Computed values

Compound	Symmetry	Method	Tuned amount of Fock exchange in the short range [%]	Spread Ω of the Wannier function used in the optimal tuning [Å²]
In2WN4	Fd-3m	an optimally tuned hybrid (PBE-based)	13.9	2.15
zinc-blende ZnS	F-43m, cubic	an optimally tuned hybrid (PBE-based)	30.9	2.99
ordered Ga0.5Al0.5F2	Cc, monoclinic	an optimally tuned hybrid (PBE-based)	46.9	3.87
KICl2	Pnma	an optimally tuned hybrid (PBE-based)	47.3	5.50
SrTiB2O6	R-3, rhombohedral	an optimally tuned hybrid (PBE-based)	30.0	0.97
double perovskite TaScBa2O6	-	an optimally tuned hybrid (PBE-based)	24.4	1.46
Ge11Si3Se20S8	P222	an optimally tuned hybrid (PBE-based)	29.5	2.16
ordered In0.5Al0.5F2	Cc, monoclinic	an optimally tuned hybrid (PBE-based)	46.2	4.52
HfSr4O6	R-3c, rhombohedral	an optimally tuned hybrid (PBE-based)	26.5	1.33
TiIn2Se5	P-1, triclinic	an optimally tuned hybrid (PBE-based)	24.7	2.63
AlGaScN3	Cc, monoclinic	an optimally tuned hybrid (PBE-based)	23.8	1.55
(Se2S2)(SO3F)2	P-1	an optimally tuned hybrid (PBE-based)	38.8	0.82
PdSi64	P-43m	an optimally tuned hybrid (PBE-based)	21.8	1.84
CuCsPTeSe2	P2_1/c, monoclinic	an optimally tuned hybrid (PBE-based)	34.6	3.22
Al3Li5B2Te10	I-4, tetragonal	an optimally tuned hybrid (PBE-based)	40.3	2.83
SrCaO2	R-3m	an optimally tuned hybrid (PBE-based)	27.5	1.25
AgCaTeF	P4/nmm, tetragonal	an optimally tuned hybrid (PBE-based)	29.9	2.93
TlCu3In6GeTeSe12	R3	an optimally tuned hybrid (PBE-based)	25.8	0.99
InGaP2	Pna21	an optimally tuned hybrid (PBE-based)	21.1	3.89
LuCuO2	Pnma	an optimally tuned hybrid (PBE-based)	27.8	0.86
BaSrPH	P21/c	an optimally tuned hybrid (PBE-based)	21.9	5.39
orthorhombic germanium monotelluride	-	an optimally tuned hybrid (PBE-based)	21.9	4.20
MoSb2O6	P-1, triclinic	an optimally tuned hybrid (PBE-based)	23.3	0.99
ReWCaKO8	P2/c, monoclinic	an optimally tuned hybrid (PBE-based)	24.7	1.10